Computed values

formula  case  functional  remark  calculated mean energy of the Se p level in the gap (above the valence band edge) [eV]  calculated bottom of the Se p level in the gap (above the valence band edge) [eV]  calculated top of the Se p level in the gap (above the valence band edge) [eV]  filling of the Se p level in the gap [%]  share on Se of the Se p level in the gap [%]
SnO2 (P42/mnm) with Se on 1.04% of the O sites (5.7×10²⁰ cm⁻³)  periodic array of neutral dopants, at the undoped r2SCAN lattice, site symmetry m, no spin-orbit coupling  DFT-r2SCAN  not checked against measurements; another form is close in energy, and other methods may prefer it  0.63  0.62  0.64  100  45